Computed values

r²SCAN run on Ag2NbO3 (silver niobium oxide) (P-3, #147) finished: ρ = 6.74 g/cm^3, energy relative to the most stable decomposition products = 15 meV atom⁻¹, E_coh per atom = 5.18 eV atom⁻¹, density of states at the Fermi energy = 0.04 per eV per atom
GGA-PBEsol run on hexagonal ReB2 finished: ρ = 12.80 g/cm^3, energy relative to the most stable decomposition products = -90 meV atom⁻¹, density of states at the Fermi energy = 0.21 per eV per atom [experimental value: density = 12.68 g/cm³ (hexagonal, theoretical density)]
r2SCAN+U run on TiNb2O4 (titanium niobium oxide) (C2/m, #12) finished: ρ = 5.88 g/cm^3, energy relative to the most stable decomposition products = 47 meV atom⁻¹, density of states at the Fermi energy = 0.16 per eV per atom
r²SCAN run on SnSr3OS4 (Pca2_1, #29) finished: ρ = 3.99 g/cm^3, energy relative to the most stable decomposition products = 16 meV atom⁻¹, E_coh per atom = 4.62 eV atom⁻¹
r²SCAN run on intermetallic Fe2PdAg (P4/nmm, #129) finished: ρ = 9.63 g/cm^3, energy relative to the most stable decomposition products = -3 meV atom⁻¹, E_coh per atom = 4.15 eV atom⁻¹, density of states at the Fermi energy = 0.44 per eV per atom
r²SCAN run on Fe2OsAl (Pmmm) finished: ρ = 10.58 g/cm^3, E_coh per atom = 5.44 eV atom⁻¹, density of states at the Fermi energy = 0.466 per eV per atom
r²SCAN run on TaGaC (tantalum gallium carbide) (P4/nmm, #129) finished: ρ = 9.87 g/cm^3, energy relative to the most stable decomposition products = 304 meV atom⁻¹, E_coh per atom = 6.29 eV atom⁻¹, density of states at the Fermi energy = 0.24 per eV per atom
r2SCAN+rVV10 run on Co2FeRuS5 (cobalt iron ruthenium sulfide) (I-4, #82) finished: ρ = 5.12 g/cm^3, energy relative to the most stable decomposition products = 97 meV atom⁻¹, E_coh per atom = 4.61 eV atom⁻¹